DFT results

- CsTlMg2Cl6 (P-6m2): rSCAN (remark: doubtful: it includes the strain energy of another functional's geometry) energy of mixing from CsMgCl3 and TlMgCl3 in the P63/mmc structure 4.705 meV/atom